{"compound": "a free-standing (010) film of 5 cation layers cut from polar orthorhombic (Pca21) ZrO2", "system": "polar axis c, bare", "method": "r²SCAN+rVV10", "remark": "not checked against measurements; it may have no barrier to the lower form; only metastable", "distance between cation planes 4 and 5, counting from the side with the higher vacuum potential [angstrom]": 2.283}